Relaxed structures from a DFT study of N2O adsorbed on Ir(111) precovered with 3.1 acac per nm²

They can include metastable forms and reference structures, such as a clean host or a free molecule. Learned potentials proposed many of the starting structures, and made any amorphous part.

A slab (C25H35Ir150N2O11), relaxed in rev-vdW-DF2 with the first 100 atoms held:
223
Lattice="13.643 0 0 -6.8215 11.8152 0 0 0 30" pbc="T T F"
Ir 1.364 0.788 6
Ir 4.093 0.788 6
Ir 6.821 0.788 6
Ir 9.55 0.788 6
Ir 12.279 0.788 6
Ir 0 3.151 6
Ir 2.729 3.151 6
Ir 5.457 3.151 6
Ir 8.186 3.151 6
Ir 10.914 3.151 6
Ir -1.364 5.514 6
Ir 1.364 5.514 6
Ir 4.093 5.514 6
Ir 6.822 5.514 6
Ir 9.55 5.514 6
Ir -2.729 7.877 6
Ir 0 7.877 6
Ir 2.729 7.877 6
Ir 5.457 7.877 6
Ir 8.186 7.877 6
Ir -4.093 10.24 6
Ir -1.364 10.24 6
Ir 1.364 10.24 6
Ir 4.093 10.24 6
Ir 6.822 10.24 6
Ir 0 0 8.228
Ir 2.729 0 8.228
Ir 5.457 0 8.228
Ir 8.186 0 8.228
Ir 10.914 0 8.228
Ir -1.364 2.363 8.228
Ir 1.364 2.363 8.228
Ir 4.093 2.363 8.228
Ir 6.822 2.363 8.228
Ir 9.55 2.363 8.228
Ir -2.729 4.726 8.228
Ir 0 4.726 8.228
Ir 2.729 4.726 8.228
Ir 5.457 4.726 8.228
Ir 8.186 4.726 8.228
Ir -4.093 7.089 8.228
Ir -1.364 7.089 8.228
Ir 1.364 7.089 8.228
Ir 4.093 7.089 8.228
Ir 6.821 7.089 8.228
Ir -5.457 9.452 8.228
Ir -2.729 9.452 8.228
Ir 0 9.452 8.228
Ir 2.729 9.452 8.228
Ir 5.457 9.452 8.228
Ir 0 1.575 10.456
Ir 2.729 1.575 10.456
Ir 5.457 1.575 10.456
Ir 8.186 1.575 10.456
Ir 10.914 1.575 10.456
Ir -1.364 3.938 10.456
Ir 1.364 3.938 10.456
Ir 4.093 3.938 10.456
Ir 6.822 3.938 10.456
Ir 9.55 3.938 10.456
Ir -2.729 6.301 10.456
Ir 0 6.301 10.456
Ir 2.729 6.301 10.456
Ir 5.457 6.301 10.456
Ir 8.186 6.301 10.456
Ir -4.093 8.665 10.456
Ir -1.364 8.665 10.456
Ir 1.364 8.665 10.456
Ir 4.093 8.665 10.456
Ir 6.821 8.665 10.456
Ir -5.457 11.027 10.456
Ir -2.729 11.027 10.456
Ir 0 11.027 10.456
Ir 2.729 11.027 10.456
Ir 5.457 11.027 10.456
Ir 1.364 0.788 12.684
Ir 4.093 0.788 12.684
Ir 6.821 0.788 12.684
Ir 9.55 0.788 12.684
Ir 12.279 0.788 12.684
Ir 0 3.151 12.684
Ir 2.729 3.151 12.684
Ir 5.457 3.151 12.684
Ir 8.186 3.151 12.684
Ir 10.914 3.151 12.684
Ir -1.364 5.514 12.684
Ir 1.364 5.514 12.684
Ir 4.093 5.514 12.684
Ir 6.822 5.514 12.684
Ir 9.55 5.514 12.684
Ir -2.729 7.877 12.684
Ir 0 7.877 12.684
Ir 2.729 7.877 12.684
Ir 5.457 7.877 12.684
Ir 8.186 7.877 12.684
Ir -4.093 10.24 12.684
Ir -1.364 10.24 12.684
Ir 1.364 10.24 12.684
Ir 4.093 10.24 12.684
Ir 6.822 10.24 12.684
Ir 5.46 0.019 14.897
Ir 8.196 0.01 14.903
Ir 10.903 0.007 14.924
Ir 1.343 2.354 14.883
Ir 4.096 2.372 14.906
Ir 6.816 2.374 14.928
Ir 9.551 2.357 14.908
Ir 12.273 2.354 14.904
Ir -2.72 4.744 14.914
Ir 0.008 4.739 14.893
Ir 2.729 4.726 14.909
Ir 5.454 4.723 14.906
Ir 8.178 4.725 14.893
Ir -4.084 7.103 14.91
Ir -1.362 7.089 14.931
Ir 1.36 7.088 14.896
Ir 4.068 7.088 14.926
Ir 6.819 7.124 14.914
Ir -2.732 9.442 14.904
Ir -0.015 9.445 14.899
Ir 5.431 9.44 14.94
Ir 2.722 9.466 14.921
Ir 8.175 9.463 14.947
Ir -4.113 11.807 14.886
Ir 6.809 11.809 14.9
Ir 2.726 1.575 17.033
Ir 8.177 6.282 17.049
Ir -0.02 11.016 17.041
Ir -2.709 11.055 17.042
Ir 5.461 1.546 17.132
Ir 8.19 1.58 17.136
Ir 10.942 1.602 17.096
Ir -1.327 3.927 17.071
Ir 1.345 3.883 17.054
Ir 6.858 3.955 17.115
Ir 9.559 3.973 17.057
Ir 2.744 6.216 17.089
Ir -2.697 6.266 17.143
Ir 5.481 6.319 17.051
Ir -4.086 8.648 17.142
Ir 4.054 8.631 17.134
Ir -1.351 8.664 17.101
Ir 1.345 8.679 17.097
Ir 6.812 8.657 17.147
Ir 2.726 11.038 17.113
Ir 5.45 11.023 17.09
Ir -5.388 11.055 17.102
Ir 0.009 1.532 17.233
Ir 4.102 3.914 17.152
Ir 0.053 6.295 17.207
O 2.247 6.022 19.06
C 1.029 6.685 19.137
C 1.33 8.212 19.13
C 5.782 11.243 19.136
O -5.504 11.572 19.092
C 0.124 0.466 19.151
O 10.768 1.787 19.236
C 8.373 1.542 19.299
O 5.213 1.592 19.295
C 4.233 3.788 19.306
O 6.618 4.196 19.307
O -3.003 6.314 19.289
C -3.939 8.536 19.286
O 3.735 8.602 19.253
O -1.555 8.906 19.254
O 6.653 8.969 19.264
O 2.438 11.114 19.28
C 5.435 4.623 19.534
C 9.634 2.25 19.575
H 0.516 8.738 19.645
C -2.719 9.322 19.562
H 4.893 11.659 19.634
C 8.404 0.132 19.704
H 7.52 2.072 19.73
H 3.344 4.268 19.733
H -4.808 9.024 19.738
C 4.431 2.428 19.819
C -3.786 7.161 19.789
C 2.621 8.483 19.818
C 6.202 9.995 19.825
H 6.031 6.64 20.035
H 0.896 2.235 20.122
H -0.009 5.082 20.135
H 4.261 6.324 20.114
H -2.061 11.261 20.184
C 0.112 1.481 20.283
H -0.858 1.991 20.328
H 10.468 4.084 20.306
C 5.257 5.906 20.298
C 0.183 6.155 20.281
H -0.778 6.684 20.331
H -3.831 10.984 20.341
H 8.671 3.984 20.395
C -2.837 10.53 20.438
C 9.611 3.428 20.502
H 0.276 10.497 20.615
H 8.148 6.309 20.704
H 2.829 1.45 20.8
C 0.662 11.506 20.808
H 6.652 0.392 20.927
C 9.096 6.774 21.025
C 3.725 2.028 21.083
H 0.719 6.287 21.241
H 0.3 0.975 21.252
C 2.638 8.501 21.322
C 6.179 9.964 21.329
H 5.339 5.675 21.38
H 9.682 3.046 21.54
H -2.691 10.205 21.488
H 9.656 6.031 21.606
H 8.851 7.647 21.645
H 4.365 1.374 21.691
H 3.402 2.901 21.665
H 2.775 7.461 21.667
H 1.687 8.863 21.732
H 6.145 8.931 21.7
H 3.474 9.103 21.698
H 7.112 10.437 21.686
H 5.342 10.553 21.728
H 1.238 11.486 21.752
O 6.813 2.597 22.508
N 7.042 3.712 22.853
N 7.261 4.777 23.18

A slab (C25H35Ir150N2O11), relaxed in rev-vdW-DF2 with the first 100 atoms held:
223
Lattice="13.643 0 0 -6.8215 11.8152 0 0 0 30" pbc="T T F"
Ir 1.364 0.788 6
Ir 4.093 0.788 6
Ir 6.822 0.788 6
Ir 9.55 0.788 6
Ir 12.279 0.788 6
Ir 0 3.151 6
Ir 2.729 3.151 6
Ir 5.457 3.151 6
Ir 8.186 3.151 6
Ir 10.914 3.151 6
Ir -1.364 5.514 6
Ir 1.364 5.514 6
Ir 4.093 5.514 6
Ir 6.822 5.514 6
Ir 9.55 5.514 6
Ir -2.729 7.877 6
Ir 0 7.877 6
Ir 2.729 7.877 6
Ir 5.457 7.877 6
Ir 8.186 7.877 6
Ir -4.093 10.24 6
Ir -1.364 10.24 6
Ir 1.364 10.24 6
Ir 4.093 10.24 6
Ir 6.822 10.24 6
Ir 0 0 8.228
Ir 2.729 0 8.228
Ir 5.457 0 8.228
Ir 8.186 0 8.228
Ir 10.914 0 8.228
Ir -1.364 2.363 8.228
Ir 1.364 2.363 8.228
Ir 4.093 2.363 8.228
Ir 6.822 2.363 8.228
Ir 9.55 2.363 8.228
Ir -2.729 4.726 8.228
Ir 0 4.726 8.228
Ir 2.729 4.726 8.228
Ir 5.457 4.726 8.228
Ir 8.186 4.726 8.228
Ir -4.093 7.089 8.228
Ir -1.364 7.089 8.228
Ir 1.364 7.089 8.228
Ir 4.093 7.089 8.228
Ir 6.822 7.089 8.228
Ir -5.457 9.452 8.228
Ir -2.729 9.452 8.228
Ir 0 9.452 8.228
Ir 2.729 9.452 8.228
Ir 5.457 9.452 8.228
Ir 0 1.575 10.456
Ir 2.729 1.575 10.456
Ir 5.457 1.575 10.456
Ir 8.186 1.575 10.456
Ir 10.914 1.575 10.456
Ir -1.364 3.938 10.456
Ir 1.364 3.938 10.456
Ir 4.093 3.938 10.456
Ir 6.822 3.938 10.456
Ir 9.55 3.938 10.456
Ir -2.729 6.301 10.456
Ir 0 6.301 10.456
Ir 2.729 6.301 10.456
Ir 5.457 6.301 10.456
Ir 8.186 6.301 10.456
Ir -4.093 8.664 10.456
Ir -1.364 8.664 10.456
Ir 1.364 8.664 10.456
Ir 4.093 8.664 10.456
Ir 6.822 8.664 10.456
Ir -5.457 11.028 10.456
Ir -2.729 11.028 10.456
Ir 0 11.028 10.456
Ir 2.729 11.028 10.456
Ir 5.457 11.028 10.456
Ir 1.364 0.788 12.684
Ir 4.093 0.788 12.684
Ir 6.822 0.788 12.684
Ir 9.55 0.788 12.684
Ir 12.279 0.788 12.684
Ir 0 3.151 12.684
Ir 2.729 3.151 12.684
Ir 5.457 3.151 12.684
Ir 8.186 3.151 12.684
Ir 10.914 3.151 12.684
Ir -1.364 5.514 12.684
Ir 1.364 5.514 12.684
Ir 4.093 5.514 12.684
Ir 6.822 5.514 12.684
Ir 9.55 5.514 12.684
Ir -2.729 7.877 12.684
Ir 0 7.877 12.684
Ir 2.729 7.877 12.684
Ir 5.457 7.877 12.684
Ir 8.186 7.877 12.684
Ir -4.093 10.24 12.684
Ir -1.364 10.24 12.684
Ir 1.364 10.24 12.684
Ir 4.093 10.24 12.684
Ir 6.822 10.24 12.684
Ir 5.46 0.019 14.897
Ir 8.196 0.011 14.903
Ir 10.904 0.007 14.925
Ir 1.343 2.354 14.883
Ir 4.096 2.372 14.906
Ir 6.817 2.374 14.928
Ir 9.551 2.357 14.908
Ir 12.274 2.355 14.905
Ir -2.72 4.744 14.915
Ir 0.008 4.739 14.894
Ir 2.729 4.727 14.909
Ir 5.454 4.723 14.907
Ir 8.178 4.725 14.893
Ir -4.084 7.103 14.91
Ir -1.362 7.089 14.932
Ir 1.36 7.088 14.896
Ir 4.069 7.088 14.926
Ir 6.819 7.124 14.914
Ir -2.732 9.442 14.904
Ir -0.015 9.445 14.9
Ir 5.431 9.44 14.94
Ir 2.722 9.466 14.921
Ir 8.175 9.463 14.948
Ir -4.113 11.807 14.886
Ir 6.809 11.809 14.9
Ir 2.726 1.575 17.033
Ir 8.177 6.282 17.049
Ir -0.02 11.016 17.041
Ir -2.709 11.055 17.042
Ir 5.461 1.547 17.132
Ir 8.19 1.58 17.136
Ir 10.942 1.602 17.096
Ir -1.327 3.928 17.071
Ir 1.345 3.883 17.055
Ir 6.858 3.955 17.115
Ir 9.56 3.973 17.057
Ir 2.745 6.217 17.09
Ir -2.697 6.266 17.143
Ir 5.481 6.319 17.052
Ir -4.086 8.648 17.143
Ir 4.055 8.631 17.134
Ir -1.351 8.665 17.101
Ir 1.345 8.68 17.097
Ir 6.812 8.657 17.148
Ir 2.726 11.038 17.113
Ir 5.45 11.023 17.09
Ir -5.388 11.055 17.102
Ir 0.009 1.533 17.233
Ir 4.103 3.914 17.152
Ir 0.053 6.295 17.208
O 2.249 6.023 19.061
C 1.03 6.686 19.137
C 1.331 8.213 19.131
C 5.783 11.243 19.136
O -5.504 11.572 19.091
C 0.124 0.467 19.151
O 10.769 1.787 19.236
C 8.373 1.543 19.299
O 5.213 1.593 19.295
C 4.235 3.791 19.305
O 6.62 4.196 19.306
O -3.001 6.314 19.289
C -3.937 8.536 19.286
O 3.735 8.603 19.253
O -1.555 8.909 19.254
O 6.654 8.97 19.264
O 2.438 11.116 19.281
C 5.438 4.624 19.534
C 9.635 2.252 19.574
H 0.516 8.738 19.645
C -2.719 9.325 19.561
H 4.894 11.659 19.634
C 8.403 0.133 19.704
H 7.521 2.074 19.73
H 3.347 4.271 19.733
H -4.807 9.021 19.739
C 4.433 2.431 19.819
C -3.777 7.163 19.794
C 2.622 8.485 19.818
C 6.203 9.996 19.826
H 6.038 6.64 20.036
H 0.898 2.234 20.122
H -0.008 5.083 20.136
H 4.268 6.326 20.121
H -2.063 11.264 20.184
C 0.113 1.482 20.284
H -0.857 1.992 20.328
H 10.471 4.086 20.302
C 5.264 5.906 20.301
C 0.184 6.156 20.282
H -0.776 6.685 20.332
H -3.833 10.987 20.339
H 8.673 3.989 20.392
C -2.839 10.533 20.437
C 9.612 3.432 20.499
H 0.27 10.499 20.608
H 8.155 6.344 20.737
H 2.832 1.458 20.809
C 0.659 11.507 20.805
H 6.65 0.395 20.924
C 9.121 6.784 21.041
C 3.731 2.034 21.087
H 0.721 6.288 21.242
H 0.301 0.976 21.252
C 2.638 8.505 21.322
C 6.183 9.966 21.329
H 5.35 5.673 21.382
H 9.683 3.05 21.538
H -2.694 10.208 21.488
H 9.674 6.026 21.608
H 4.372 1.379 21.693
H 3.413 2.908 21.67
H 2.777 7.466 21.669
H 8.907 7.658 21.671
H 1.687 8.866 21.731
H 6.15 8.933 21.701
H 3.474 9.108 21.698
H 7.115 10.439 21.685
H 5.346 10.553 21.729
H 1.233 11.481 21.749
O 6.837 2.579 22.526
N 7.061 3.698 22.861
N 7.274 4.766 23.181

A slab (C25H35Ir150N2O11), relaxed in rev-vdW-DF2 with the first 100 atoms held:
223
Lattice="13.643 0 0 -6.8215 11.8152 0 0 0 30" pbc="T T F"
Ir 1.364 0.788 6
Ir 4.093 0.788 6
Ir 6.821 0.788 6
Ir 9.55 0.788 6
Ir 12.279 0.788 6
Ir 0 3.151 6
Ir 2.729 3.151 6
Ir 5.457 3.151 6
Ir 8.186 3.151 6
Ir 10.914 3.151 6
Ir -1.364 5.514 6
Ir 1.364 5.514 6
Ir 4.093 5.514 6
Ir 6.822 5.514 6
Ir 9.55 5.514 6
Ir -2.729 7.877 6
Ir 0 7.877 6
Ir 2.729 7.877 6
Ir 5.457 7.877 6
Ir 8.186 7.877 6
Ir -4.093 10.24 6
Ir -1.364 10.24 6
Ir 1.364 10.24 6
Ir 4.093 10.24 6
Ir 6.822 10.24 6
Ir 0 0 8.228
Ir 2.729 0 8.228
Ir 5.457 0 8.228
Ir 8.186 0 8.228
Ir 10.914 0 8.228
Ir -1.364 2.363 8.228
Ir 1.364 2.363 8.228
Ir 4.093 2.363 8.228
Ir 6.822 2.363 8.228
Ir 9.55 2.363 8.228
Ir -2.729 4.726 8.228
Ir 0 4.726 8.228
Ir 2.729 4.726 8.228
Ir 5.457 4.726 8.228
Ir 8.186 4.726 8.228
Ir -4.093 7.089 8.228
Ir -1.364 7.089 8.228
Ir 1.364 7.089 8.228
Ir 4.093 7.089 8.228
Ir 6.821 7.089 8.228
Ir -5.457 9.452 8.228
Ir -2.729 9.452 8.228
Ir 0 9.452 8.228
Ir 2.729 9.452 8.228
Ir 5.457 9.452 8.228
Ir 0 1.575 10.456
Ir 2.729 1.575 10.456
Ir 5.457 1.575 10.456
Ir 8.186 1.575 10.456
Ir 10.914 1.575 10.456
Ir -1.364 3.938 10.456
Ir 1.364 3.938 10.456
Ir 4.093 3.938 10.456
Ir 6.822 3.938 10.456
Ir 9.55 3.938 10.456
Ir -2.729 6.301 10.456
Ir 0 6.301 10.456
Ir 2.729 6.301 10.456
Ir 5.457 6.301 10.456
Ir 8.186 6.301 10.456
Ir -4.093 8.665 10.456
Ir -1.364 8.665 10.456
Ir 1.364 8.665 10.456
Ir 4.093 8.665 10.456
Ir 6.821 8.665 10.456
Ir -5.457 11.027 10.456
Ir -2.729 11.027 10.456
Ir 0 11.027 10.456
Ir 2.729 11.027 10.456
Ir 5.457 11.027 10.456
Ir 1.364 0.788 12.684
Ir 4.093 0.788 12.684
Ir 6.821 0.788 12.684
Ir 9.55 0.788 12.684
Ir 12.279 0.788 12.684
Ir 0 3.151 12.684
Ir 2.729 3.151 12.684
Ir 5.457 3.151 12.684
Ir 8.186 3.151 12.684
Ir 10.914 3.151 12.684
Ir -1.364 5.514 12.684
Ir 1.364 5.514 12.684
Ir 4.093 5.514 12.684
Ir 6.822 5.514 12.684
Ir 9.55 5.514 12.684
Ir -2.729 7.877 12.684
Ir 0 7.877 12.684
Ir 2.729 7.877 12.684
Ir 5.457 7.877 12.684
Ir 8.186 7.877 12.684
Ir -4.093 10.24 12.684
Ir -1.364 10.24 12.684
Ir 1.364 10.24 12.684
Ir 4.093 10.24 12.684
Ir 6.822 10.24 12.684
Ir 10.905 0.01 14.942
Ir 9.522 2.341 14.921
Ir 1.354 2.366 14.895
Ir 4.097 2.353 14.884
Ir 6.804 2.364 14.934
Ir 12.274 2.361 14.897
Ir 0 4.719 14.919
Ir 2.709 4.724 14.915
Ir 5.452 4.731 14.892
Ir 8.164 4.729 14.912
Ir 10.914 4.717 14.875
Ir -4.09 7.09 14.895
Ir -1.343 7.086 14.913
Ir 1.38 7.08 14.933
Ir 4.11 7.091 14.938
Ir 6.833 7.09 14.923
Ir -0.011 9.446 14.908
Ir -5.443 9.452 14.9
Ir -2.715 9.451 14.928
Ir 2.736 9.455 14.903
Ir 5.468 9.462 14.934
Ir -4.094 11.791 14.927
Ir -1.366 11.807 14.903
Ir 1.361 11.808 14.928
Ir -6.814 11.804 14.952
Ir 2.711 1.589 17.028
Ir 9.517 3.951 17.04
Ir -2.728 6.26 17.027
Ir 0.008 1.596 17.117
Ir 5.394 1.624 17.069
Ir 8.144 1.596 17.131
Ir 10.857 1.615 17.082
Ir 4.064 3.941 17.068
Ir 1.335 3.954 17.107
Ir 2.727 6.302 17.112
Ir 8.209 6.3 17.105
Ir 5.513 6.363 17.099
Ir -4.061 8.645 17.1
Ir -1.354 8.654 17.134
Ir 1.373 8.678 17.054
Ir 4.112 8.661 17.09
Ir 0.001 11.017 17.115
Ir 5.446 11.039 17.113
Ir -5.444 11.054 17.146
Ir -1.427 3.929 17.172
Ir 6.761 3.98 17.219
Ir -0.025 6.314 17.169
Ir 6.884 8.707 17.179
Ir 2.716 11.009 17.161
Ir -2.689 11.054 17.201
O 4.897 1.304 19.026
O 10.974 2.148 19.034
C -1.563 2.987 19.116
C 4.372 4.149 19.114
O 5.805 6.02 19.062
O -5.734 10.609 19.101
C -0.412 11.302 19.144
C -1.903 11.731 19.144
O 7.887 1.428 19.239
C -0.313 2.077 19.174
O 1.445 3.694 19.219
C 5.835 4.641 19.158
O 2.87 6.06 19.192
O 8.576 6.25 19.189
N -0.123 6.539 19.156
O -1.341 8.467 19.182
C -4.528 8.577 19.153
O 3.884 8.556 19.193
C 7.705 9.243 19.153
O 5.247 11.222 19.212
C 2.896 10.743 19.272
H 4.275 3.173 19.61
C 2.949 9.293 19.627
H -0.549 1.14 19.69
C 0.901 2.653 19.702
C 9.114 7.246 19.746
H -3.84 9.227 19.698
H -0.321 10.343 19.678
C 7.203 0.553 19.822
C 3.5 5.155 19.78
N -0.675 7.41 19.797
H 2.057 11.176 19.821
C 4.156 11.308 19.816
H 10.979 4.527 20.131
H -3.802 11.351 20.121
H 7.73 4.303 20.175
C -1.732 3.961 20.266
C 6.657 4.15 20.337
H -0.893 4.669 20.321
H 6.669 7.745 20.327
C 6.834 8.832 20.328
H 5.859 9.32 20.286
C -2.726 11.278 20.334
H 6.461 3.086 20.5
H 1.947 7.687 20.619
H -2.471 10.242 20.596
C 2.096 8.765 20.741
H 1.124 9.271 20.785
H 1.393 0.941 20.877
C 1.531 2.031 20.913
H 2.598 2.274 20.98
H -2.822 7.129 20.994
C -3.919 7.035 21.095
H 4.319 0.107 21.205
C 10.969 0.055 21.206
H 10.387 0.99 21.186
H -1.8 3.395 21.216
H 6.357 4.714 21.241
C 7.16 0.638 21.326
C 3.431 5.188 21.283
H 7.338 9.133 21.267
H 11.99 0.27 21.545
H 9.476 6.041 21.49
H 6.187 1.061 21.624
H 2.409 5.429 21.607
H 4.103 5.993 21.627
H 7.956 1.294 21.701
H 3.762 4.244 21.73
H 2.62 8.945 21.7
H 1.015 2.406 21.815
H -4.246 7.821 21.792
H 0.407 11.455 21.781
H 3.656 11.175 21.905

A slab (C25H35Ir150N2O11), relaxed in rev-vdW-DF2 with the first 100 atoms held:
223
Lattice="13.643 0 0 -6.8215 11.8152 0 0 0 30" pbc="T T F"
Ir 1.364 0.788 6
Ir 4.093 0.788 6
Ir 6.821 0.788 6
Ir 9.55 0.788 6
Ir 12.279 0.788 6
Ir 0 3.151 6
Ir 2.729 3.151 6
Ir 5.457 3.151 6
Ir 8.186 3.151 6
Ir 10.914 3.151 6
Ir -1.364 5.514 6
Ir 1.364 5.514 6
Ir 4.093 5.514 6
Ir 6.822 5.514 6
Ir 9.55 5.514 6
Ir -2.729 7.877 6
Ir 0 7.877 6
Ir 2.729 7.877 6
Ir 5.457 7.877 6
Ir 8.186 7.877 6
Ir -4.093 10.24 6
Ir -1.364 10.24 6
Ir 1.364 10.24 6
Ir 4.093 10.24 6
Ir 6.822 10.24 6
Ir 0 0 8.228
Ir 2.729 0 8.228
Ir 5.457 0 8.228
Ir 8.186 0 8.228
Ir 10.914 0 8.228
Ir -1.364 2.363 8.228
Ir 1.364 2.363 8.228
Ir 4.093 2.363 8.228
Ir 6.822 2.363 8.228
Ir 9.55 2.363 8.228
Ir -2.729 4.726 8.228
Ir 0 4.726 8.228
Ir 2.729 4.726 8.228
Ir 5.457 4.726 8.228
Ir 8.186 4.726 8.228
Ir -4.093 7.089 8.228
Ir -1.364 7.089 8.228
Ir 1.364 7.089 8.228
Ir 4.093 7.089 8.228
Ir 6.821 7.089 8.228
Ir -5.457 9.452 8.228
Ir -2.729 9.452 8.228
Ir 0 9.452 8.228
Ir 2.729 9.452 8.228
Ir 5.457 9.452 8.228
Ir 0 1.575 10.456
Ir 2.729 1.575 10.456
Ir 5.457 1.575 10.456
Ir 8.186 1.575 10.456
Ir 10.914 1.575 10.456
Ir -1.364 3.938 10.456
Ir 1.364 3.938 10.456
Ir 4.093 3.938 10.456
Ir 6.822 3.938 10.456
Ir 9.55 3.938 10.456
Ir -2.729 6.301 10.456
Ir 0 6.301 10.456
Ir 2.729 6.301 10.456
Ir 5.457 6.301 10.456
Ir 8.186 6.301 10.456
Ir -4.093 8.665 10.456
Ir -1.364 8.665 10.456
Ir 1.364 8.665 10.456
Ir 4.093 8.665 10.456
Ir 6.821 8.665 10.456
Ir -5.457 11.027 10.456
Ir -2.729 11.027 10.456
Ir 0 11.027 10.456
Ir 2.729 11.027 10.456
Ir 5.457 11.027 10.456
Ir 1.364 0.788 12.684
Ir 4.093 0.788 12.684
Ir 6.821 0.788 12.684
Ir 9.55 0.788 12.684
Ir 12.279 0.788 12.684
Ir 0 3.151 12.684
Ir 2.729 3.151 12.684
Ir 5.457 3.151 12.684
Ir 8.186 3.151 12.684
Ir 10.914 3.151 12.684
Ir -1.364 5.514 12.684
Ir 1.364 5.514 12.684
Ir 4.093 5.514 12.684
Ir 6.822 5.514 12.684
Ir 9.55 5.514 12.684
Ir -2.729 7.877 12.684
Ir 0 7.877 12.684
Ir 2.729 7.877 12.684
Ir 5.457 7.877 12.684
Ir 8.186 7.877 12.684
Ir -4.093 10.24 12.684
Ir -1.364 10.24 12.684
Ir 1.364 10.24 12.684
Ir 4.093 10.24 12.684
Ir 6.822 10.24 12.684
Ir 13.633 0.003 14.895
Ir 9.541 2.348 14.93
Ir 12.271 2.338 14.943
Ir 1.357 2.358 14.899
Ir 4.091 2.361 14.903
Ir 6.827 2.363 14.895
Ir -2.728 4.723 14.899
Ir 0.001 4.723 14.899
Ir 2.715 4.709 14.928
Ir 5.441 4.702 14.923
Ir 8.186 4.726 14.888
Ir -4.093 7.09 14.944
Ir -1.381 7.067 14.936
Ir 1.359 7.088 14.899
Ir 4.087 7.086 14.899
Ir 6.825 7.09 14.906
Ir 0.002 9.449 14.9
Ir 2.72 9.442 14.933
Ir -2.731 9.451 14.905
Ir 8.181 9.455 14.908
Ir -4.087 11.813 14.9
Ir -1.363 11.8 14.922
Ir 1.363 11.812 14.893
Ir 4.095 11.814 14.915
Ir 5.438 9.437 14.96
Ir 5.456 1.6 17.044
Ir -1.363 3.961 17.049
Ir 5.443 6.302 17.035
Ir -5.474 11.054 17.042
Ir 2.737 1.563 17.093
Ir 8.13 1.615 17.079
Ir 4.1 3.935 17.142
Ir 9.562 3.938 17.077
Ir 1.313 3.975 17.078
Ir 2.736 6.299 17.081
Ir 8.149 6.327 17.061
Ir -1.375 8.68 17.051
Ir 1.31 8.709 17.083
Ir 6.824 8.688 17.133
Ir -2.718 11.026 17.126
Ir 2.737 11.039 17.093
Ir 5.49 11.054 17.111
Ir 10.929 1.578 17.151
Ir 6.846 3.978 17.199
Ir -2.715 6.298 17.152
Ir 0.021 6.348 17.215
Ir -4.104 8.706 17.16
Ir 4.079 8.653 17.151
Ir 0.031 11.067 17.199
Ir 0.041 1.598 17.251
O 7.772 5.994 19.031
O 7.701 1.28 19.054
C 2.374 1.736 19.149
O 0.973 3.671 19.062
C 9.162 4.051 19.129
C 7.72 4.619 19.128
C 2.351 6.425 19.133
C 0.915 7.011 19.149
O 0.983 8.384 19.062
C 2.338 11.221 19.133
C 0.857 11.706 19.134
C 0.924 2.299 19.166
O -2.919 10.852 19.245
O 10.637 1.343 19.265
O 3.89 3.632 19.273
O -2.947 5.93 19.297
O 3.917 8.288 19.288
O 7.067 8.549 19.279
C -4.168 8.778 19.268
H 9.145 3.061 19.602
H 2.334 5.432 19.601
H -3.441 8 19.601
H 2.409 10.25 19.649
N 5.415 10.831 19.648
H 2.38 0.76 19.652
C 9.981 0.435 19.83
C 3.345 2.633 19.809
C 10.147 4.916 19.804
C 3.351 7.286 19.8
C 8.147 8.388 19.882
C -3.589 10.019 19.888
H -0.957 2.138 20.217
H 5.855 4.597 20.201
H -0.955 6.991 20.217
H -1.007 11.646 20.192
H 6.783 3.07 20.304
C 6.86 4.166 20.293
H -0.019 5.467 20.34
C 0.052 6.563 20.314
H -0.056 10.128 20.293
C 0.002 11.226 20.291
C 0.1 1.88 20.373
H 0.175 0.796 20.535
N 5.54 10.34 20.664
H 4.518 1.565 21.205
C 3.739 2.348 21.232
H 11.14 3.631 21.16
H 7.311 4.505 21.248
C 10.549 4.562 21.209
H 4.227 5.946 21.185
C 3.733 6.933 21.209
C 9.966 0.476 21.335
H 0.467 2.405 21.278
H 0.498 6.922 21.264
H 7.219 7.09 21.287
C 8.068 7.783 21.261
H 0.432 11.566 21.253
C -3.71 10.294 21.364
H 8.997 7.251 21.507
H 9.08 1.056 21.646
H 4.416 7.674 21.641
H -4.741 10.607 21.605
H -3.024 11.1 21.646
H 10.862 0.981 21.722
H 4.173 3.237 21.708
H -2.478 5.349 21.661
O 5.683 9.847 21.746
H 2.894 1.96 21.819
H 9.664 4.348 21.829
H 2.833 6.821 21.833
H 3.049 11.286 21.768
H 7.898 8.561 22.02
H -3.493 9.396 21.959
